First-principles data

With r2SCAN+U+rVV10, we obtain for copper chromium chloride (Cu2CrCl6) (space group P-1) a volume per atom of 21 Å^3/atom.

With r2SCAN, we obtain for ZrMnSi2 (space group Pbam) a single-crystal elastic constant C11 of 252 GPa, a single-crystal elastic constant C12 of 44.2 GPa, a single-crystal elastic constant C13 of 77.8 GPa, a single-crystal elastic constant C22 of 277 GPa, a single-crystal elastic constant C23 of 74.2 GPa and a single-crystal elastic constant C33 of 321 GPa.

With r2SCAN+rVV10, we obtain for C2H2KN9 (space group P2_1/c) a single-crystal elastic constant C46 of 0.1 GPa.

With r2SCAN, we obtain for NbWMo6 intermetallic (space group P4/mmm) a (ρλ)_max (worst transport axis) of 10.7 ×10⁻¹⁶ Ω m².

Calculations on copper manganese oxide (Cu6MnO8) (space group Fm-3m) with HSE06 yield a computed bandgap Eg for a single spin orientation of 1.28 eV.

Calculations on La2NiPtZn4 (space group Amm2) with r2SCAN yield a modulus of elasticity in shear of 28.0 GPa, a Young's modulus of 75.1 GPa, a Poisson's ratio ν of 0.34, a ρ of 8.50 g/cm³, a bulk modulus under hydrostatic loading of 76.0 GPa and an elastic anisotropy index Aᵁ of 2.2.

Calculations on Ti4SiN2S (space group P-6m2) with r2SCAN yield a L* of 81, an a* of -2, a CIE 1976 b* coordinate of 9 and a CIELAB chroma C* of 9.

Calculations on MgTe3O8 (space group C2/c) with HSE06 yield a computed band gap of 3.5 eV.